DFT results

Q: What does r²SCAN+D3(BJ)+SOC give for the (100) surface plane of ZnCdS2 (space group Pmn21, #31) (thickness t = 3.9 Å) (remark: doubtful: it includes the strain energy of another functional's geometry)?
A: The surface energy is 0.49 J m⁻².

Q: What does PBEsol give for the (110) surface of Fe2PtAu (space group P4/mmm) (7.6 Å film)?
A: The surface energy is 2.05 J m⁻².

Task: estimate the HSE06 result for the (11-20) surface of Pd2In3 (space group P-3m1) (4.5 Å film) (remark: doubtful: it includes the strain energy of another functional's geometry).
Answer: surface energy 0.88 J m⁻²

Q: What does WC give for the (11-20) surface plane of Cd2MgSTe2 (space group P3m1, #156) (thickness t = 11.0 Å) (remark: doubtful: it includes the strain energy of another functional's geometry)?
A: The surface energy is 0.27 J m⁻².

Q: What does WC give for the (110) surface of TaIrGe (space group F-43m) (12.6 Å film) (remark: doubtful: it includes the strain energy of another functional's geometry)?
A: The surface energy is 2.60 J m⁻².

Q: What does PBEsol give for the (10-10) surface of Zr6CO2 (space group P-31m) (9.7 Å film)?
A: The surface energy is 1.75 J m⁻².

Task: estimate the PET-OMAD-S (machine-learned potential) result for the (010) surface plane of SnGaAg2Sr (space group Imm2, #44) (thickness t = 6.7 Å).
Answer: surface energy 0.79 J m⁻²

Q: What does PBEsol give for the (001) surface of Y6AuAg5 (space group P2/m) (15.2 Å film)?
A: The surface energy is 1.14 J m⁻².

Task: estimate the r2SCAN result for the (110) surface plane of CuAg4 (space group P4/nmm, #129) (thickness t = 8.1 Å).
Answer: surface energy 1.07 J m⁻²

Experimentally, Ag (Fm-3m) has a mean surface energy of 1.13 J/m² (solid-vapor).
Task: estimate the TM result for the (311) surface of Ag (space group Fm-3m) (12.2 Å film) (remark: doubtful: it includes the strain energy of another functional's geometry).
Answer: surface energy 1.39 J m⁻²

Q: What does r2SCAN give for the (11-20) surface of ScAuSi (space group P-6m2) (8.4 Å film)?
A: The surface energy is 1.63 J m⁻².

Task: estimate the PET-OMat-S (machine-learned potential) result for the (101) surface plane of GaFe2Ti3 (space group P4/mmm, #123) (thickness t = 8.3 Å).
Answer: surface energy 2.10 J m⁻²

Q: What does PBEsol give for the (11-20) surface plane of TaHfB4 (space group P6/mmm, #191) (thickness t = 6.2 Å)?
A: The surface energy is 3.29 J m⁻².

Q: What does r2SCAN give for the (110) surface of BeCdSe2 (space group I-42d) (8.0 Å film)?
A: The surface energy is 0.42 J m⁻².

Task: estimate the r²SCAN+rVV10 result for the (010) surface plane of CoAsS (space group Pca21, #29) (thickness t = 5.5 Å).
Answer: surface energy 1.55 J m⁻²

Q: What does HSE06 give for the (10-10) surface plane of SnRh2Y (space group P63/mmc, #194) (thickness t = 11.5 Å) (remark: doubtful: it includes the strain energy of another functional's geometry)?
A: The surface energy is 1.69 J m⁻².

Q: What does r2SCAN give for the (100) surface plane of SnSc3O (space group P4/mbm, #127) (thickness t = 12.3 Å)?
A: The surface energy is 1.30 J m⁻².

Q: What does HSE06 give for the (110) surface plane of La5As4S (space group I4/mmm, #139) (thickness t = 12.1 Å) (remark: doubtful: it includes the strain energy of another functional's geometry)?
A: The surface energy is 0.59 J m⁻².

Q: What does r2SCAN give for the (010) surface plane of In2Mg5Sr (space group Immm, #71) (thickness t = 8.7 Å)?
A: The surface energy is 0.64 J m⁻².

Q: What does PBEsol give for the (100) surface plane of V2InYO8 (space group I-4m2, #119) (thickness t = 7.0 Å)?
A: The surface energy is 0.51 J m⁻².

Q: What does r2SCAN give for the (100) surface of Sn5SSe4 (space group C2/m) (6.0 Å film)?
A: The surface energy is 0.26 J m⁻².

Task: estimate the r²SCAN+rVV10 result for the (001) surface plane of VRb2Se5 (space group C2, #5) (thickness t = 9.8 Å) (remark: not the ground state; doubtful: it includes the strain energy of another functional's geometry).
Answer: surface energy 0.37 J m⁻²

Task: estimate the PBEsol result for the (101) surface plane of Ru2LaP2 (space group I4/mmm, #139) (thickness t = 11.3 Å).
Answer: surface energy 1.76 J m⁻²

Task: estimate the r²SCAN+SOC result for the (100) surface plane of PdIr2Si2 (space group P4/mbm, #127) (thickness t = 10.5 Å).
Answer: surface energy 2.19 J m⁻²

Task: estimate the rev-vdW-DF2 result for the (11-20) surface plane of AuBa2O2I (space group R-3m, #166) (thickness t = 6.5 Å) (remark: doubtful: it includes the strain energy of another functional's geometry).
Answer: surface energy 0.54 J m⁻²

Q: What does PET-OMat-S (machine-learned potential) give for the (001) surface plane of NdTeCl (space group P4/nmm, #129) (thickness t = 8.0 Å)?
A: The surface energy is 0.36 J m⁻².

Q: What does r2SCAN give for the (100) surface plane of Bi2Ti2Sr2OF2 (space group I4/mmm, #139) (thickness t = 4.1 Å)?
A: The surface energy is 0.81 J m⁻².

Task: estimate the r2SCAN result for the (110) surface of CaMgAuIn (space group C2/m) (4.1 Å film).
Answer: surface energy 0.87 J m⁻²

Task: estimate the HSE06 result for the (010) surface plane of Zn2CaRb2S4 (space group C2/m, #12) (thickness t = 5.9 Å).
Answer: surface energy 0.60 J m⁻²

Q: What does MACE-MPA-0 (machine-learned potential) give for the (11-20) surface plane of SrSbAsO6 (space group P312, #149) (thickness t = 10.2 Å)?
A: The surface energy is 0.95 J m⁻².

Task: estimate the r2SCAN result for the (100) surface plane of Ti3B4 (space group Immm, #71) (thickness t = 4.5 Å).
Answer: surface energy 3.59 J m⁻²

Q: What does PBEsol give for the (11-20) surface plane of Y2CN2O2 (space group P-3m1, #164) (thickness t = 7.4 Å)?
A: The surface energy is 1.02 J m⁻².